## SrAcO2I (I4mm)
HSE06 results
volume: 26.0 Å³ per atom

## Mo3Pt5 (Cmmm)
PBEsol results
volume: 15.0 Å³ per atom